According to r²SCAN, Pt3Ge [Imma, no. 74] has a net magnetization of 0.00 Bohr magnetons per atom.
At the GGA-PBEsol level, Ir3Ge7 [Im-3m] shows a G of 96 GPa and an elastic modulus (E) of 241 GPa.